DFT results

According to r²SCAN+rVV10, Sc(0001) on K-ended KMgF3(001) (cubic perovskite structure) has a spacing of 2.77 Å.

At the r²SCAN+rVV10 level, the hexagonal Sr(0001)/cubic LaMg₂(111) interface shows a work of separation of 1.23 J/m², a shortest distance across of 3.34 Å and a contact potential of -0.905 eV.

At the r²SCAN+rVV10 with HSE06 band edges level, the cuprite Cu₂O(111)/cubic ZnGa₂O₄(111) heterointerface, fit 2 shows a valence offset (film less substrate) of 1.48 eV and a conduction offset (film less substrate) of -0.987 eV.

According to r²SCAN, In₃Zr₄SnTe₄ [P4̄2m, #111] has a density of 7.61 g/cm³, an energy above competing phases of 27 meV/atom, a cohesive energy of 4.26 eV/atom and a states at Fermi level of 0.33 per eV per atom.

At the r²SCAN level, Ca2HfSnO6 [P21/c] shows a net magnetic moment of 0.0 μB per atom.

According to a dielectric-dependent hybrid + SOC, a LaAlO₃/BiAlO₃ heterostructure on a (001) LSAT substrate (remark: this method failed a lab check: barrier for electrons) has an electron barrier from the first layer into the second of -2.05 eV.

According to r²SCAN, L12 Pt3In [Pm-3m] has a shear modulus of 68 GPa and a Young's modulus of 185 GPa.

At the r²SCAN+rVV10 level, the HfSiO₄(100) (zircon structure)/TiN(001) interface shows a spacing of 2.09 Å.

At the r²SCAN+rVV10 with HSE06 band edges level, SnSe2 on GaSe shows an electron barrier from the lower sheet into the upper of -1.67 eV.

According to HSE06 + SOC, a ZnTe/MgSe heterostructure on a (001) Zn₀.₅₇₅Cd₀.₄₂₅Se substrate has an electron barrier from the first layer into the second of -0.489 eV, a hole barrier from the first layer into the second of 2.00 eV, a calculated first layer's gap of 2.02 eV and a calculated second layer's gap of 3.53 eV.

According to r²SCAN+rVV10 with HSE06 band edges, cubic LaPt₂(100) deposited on chalcopyrite CuAlTe₂(001) (remark: this method failed a lab check: a barrier's change between two metals on one substrate) has an electron barrier of 1.11 eV and a hole barrier of 0.999 eV.

According to HSE06 with r²SCAN's spin-orbit shift, a vertical PtS₂/PtSe₂ heterostructure of monolayers has a calculated lower sheet's gap of 1.74 eV and a calculated upper sheet's gap of 2.62 eV.